Calculated properties

Q: What does PBE+U give for F6 Fe1 Li1 Tl2 (Fm-3m)?
A: The magnetic moment per atom is 0.00 Bohr magnetons per atom.

Task: estimate the DFT-PBEsol result for Nb1 Ru3 Ta1 Ti1 (Pmm2).
Answer: d_max from Ta to its first coordination shell 3.264 Å

Q: What does DFT (LDA) give for Ti2TaMoSi4 (Pmm2) (-0.75% biaxial strain in the (001) plane)?
A: The near-Fermi-level density of states (DOS, window half-width ≈ 0.2 eV) is 0.466 states/eV per atom.

Task: estimate the DFT-PBE result for ZrSi5N8 (I-4) (+1.6% uniaxial strain along [100], other dimensions held).
Answer: mean NN distance 1.776 Å, shortest N–neighbor distance in the first coordination shell 1.721 Å and d_max from N to its first coordination shell 1.841 Å

Q: What does HSE06@PBE give for an atomically thin sheet of Ag1 I2 In1 (uniaxial Δa/a_0 = -0.8%, with a the shortest lattice vector)?
A: The calculated minimum direct band gap is 2.844 eV.

Task: estimate the DFT (LDA) result for ordered Hf0.25Ti0.75Si (Pmn21) ((001) biaxial strain, ε = -0.5%).
Answer: d_max from Si to its first coordination shell 2.869 Å and out-of-plane strain ε_⊥ for the (001) orientation 0.261 %

Q: What does DFT-PBEsol give for As2 Mg4 O9 (P-3c1) (with the lattice vectors of Mg4Ta2O9)?
A: The calculated band gap is 2.36 eV.

Q: What does GFN1-xTB (tight binding) give for SiGe (P63/mmc)?
A: The DOS at E_F is 0.495 states/eV per atom, the Fermi-surface average of v_F is 6.139 10⁵ m/s and the ΔE (vs. Cm phase) is 386.1 meV per atom.